{"formula": "Pt2Se3Te", "sg": "P3m1", "case": "neutral Te-on-Pt antisite (site 4 of 4), pure-element reservoirs, 36-atom supercell", "xc": "PET-OMAD-S (machine-learned potential)", "remark": "doubtful: it includes the strain energy of another functional's geometry", "defect formation energy [eV]": 1.28}
{"formula": "GaGe3Ir4Y2", "sg": "P-4m2", "case": "neutral Ga-on-Ir antisite (site 2 of 3), pure-element reservoirs, 30-atom supercell", "xc": "DFT-PBEsol", "defect formation energy [eV]": 1.33}
{"formula": "BaGe4Rh6", "sg": "P-6m2", "case": "neutral Rh-site vacancy (5-fold site), pure-element reservoirs, 33-atom supercell", "xc": "DFT-HSE06", "remark": "doubtful: it includes the strain energy of another functional's geometry", "defect formation energy [eV]": 2.35}
{"formula": "Ba2Cu4Sb3Sn", "sg": "P-4m2", "case": "neutral Cu-site vacancy (site 1 of 3), pure-element reservoirs, 30-atom supercell", "xc": "DFT-PBEsol", "defect formation energy [eV]": 0.29}
{"formula": "Al7Ni5Rh2", "sg": "P2/m", "case": "neutral Rh-on-Al antisite (site 4 of 4), pure-element reservoirs, 28-atom supercell", "xc": "DFT-HSE06", "remark": "doubtful: it includes the strain energy of another functional's geometry", "defect formation energy [eV]": 2.28}
{"formula": "Ag6SnZn6", "sg": "C2/m", "case": "neutral Ag-site vacancy (site 3 of 3), pure-element reservoirs, 26-atom supercell", "xc": "DFT-r2SCAN", "defect formation energy [eV]": 0.56}
{"formula": "CoGa6Ni2", "sg": "P-3m1", "case": "neutral Co-on-Ni antisite, pure-element reservoirs, 36-atom supercell", "xc": "DFT-PBEsol", "defect formation energy [eV]": 0.39}
{"formula": "As5Ga6P", "sg": "R3", "case": "neutral P-on-Ga antisite (site 1 of 4), pure-element reservoirs, 24-atom supercell", "xc": "r2SCAN+SOC", "remark": "doubtful: it includes the strain energy of another functional's geometry", "defect formation energy [eV]": 2.82}
{"formula": "RhAu2Bi4", "sg": "C2/m", "case": "neutral Rh vacancy, 28-atom cell, from the pure elements", "xc": "DFT-HSE06", "remark": "doubtful: it includes the strain energy of another functional's geometry", "defect formation energy [eV]": 0.90}
{"formula": "IrSb2Sc6", "sg": "P31m", "case": "neutral Sb-site vacancy, pure-element reservoirs, 27-atom supercell", "xc": "DFT (LDA)", "remark": "doubtful: it includes the strain energy of another functional's geometry", "defect formation energy [eV]": 4.00}
{"formula": "Au3Ca2Ga4In", "sg": "P-4m2", "case": "neutral interstitial Ca, pure-element reservoirs, 30-atom supercell", "xc": "DFT-PBEsol", "defect formation energy [eV]": 1.11}
{"formula": "Ca2GaP3Pd7", "sg": "I-4m2", "case": "neutral Pd-on-P antisite (4-fold site), pure-element reservoirs, 26-atom supercell", "xc": "DFT-HSE06", "remark": "doubtful: it includes the strain energy of another functional's geometry", "defect formation energy [eV]": 2.77}